the gas-phase reaction SiH3Cl → SiH2Cl + H was studied in ωB97M-V//PBE0-D3(BJ) (remark: not checked against measurements), where its ΔH_298K of reaction equals 386.1 kJ mol⁻¹.

the vapor-phase ligand metathesis of Si(OCH3)4 with BH3 giving SiH(OCH3)3 and BH2OCH3 was studied in PW6B95-D3(BJ)//ωB97X-D3(BJ) (remark: not checked against measurements), where its 298 K reaction enthalpy equals -40.3 kJ mol⁻¹.

Within PW6B95-D3(BJ)//ωB97X-D3(BJ), MoOCl4 + BCl3 → Mo(BCl2O)Cl5 (addition, gas phase) (remark: not checked against measurements) is found to have a 298 K reaction enthalpy of 18.5 kJ mol⁻¹.

Within PBE0-D3(BJ), the gas-phase reaction Co(acac)3 + NH3 → Co(NH2)(acac)2 + Hacac (acac: acetylacetonato) (remark: not checked against measurements; a ground state's spin is unsure) is found to have a ΔH_298K for the reaction of 109.1 kJ mol⁻¹ and a ΔrS(298 K, 1 bar) of 96 J/(mol K).

the vapor-phase ligand metathesis of ScCl3 with Si2H6 giving ScHCl2 and SiH3SiH2Cl was studied in PW6B95-D3(BJ)//ωB97X-D3(BJ) (remark: not checked against measurements), where its 298 K reaction enthalpy equals 136.7 kJ mol⁻¹.

the gas-phase reaction Al(N(CH3)2)2F → Al(N(CH3)2)F + N(CH3)2 was studied in ωB97M-V//PBE0-D3(BJ) (remark: not checked against measurements), where its ΔH_298K of reaction equals 390.1 kJ mol⁻¹.

the gas-phase oxidative addition Rh(C2H4)Cp + CH3OH → RhH(C2H4)(CH3O)Cp was studied in ωB97M-V//ωB97X-D3(BJ) (remark: this method missed its lab check on transition metals' reaction enthalpies), where its 298 K reaction enthalpy equals -26.6 kJ mol⁻¹, its ΔG_rxn (100 °C, 1 bar) equals 37.5 kJ mol⁻¹, its ΔG_rxn (200 °C, 1 bar) equals 55.0 kJ mol⁻¹, its ΔG_rxn (300 °C, 1 bar) equals 72.4 kJ mol⁻¹ and its ΔG_rxn (400 °C, 1 bar) equals 89.6 kJ mol⁻¹.

Within RPBE//PBE0-D3(BJ), the gas-phase reaction NHCHCHNH → NHCHCNH + H (remark: not checked against measurements) is found to have a ΔH_298K of reaction of 351.1 kJ mol⁻¹.